With r2SCAN+U, we obtain for KSrMnO₄ (space group P2₁2₁2₁) an energy above hull of 0.0 meV/atom and a density of 3.86 g/cm³.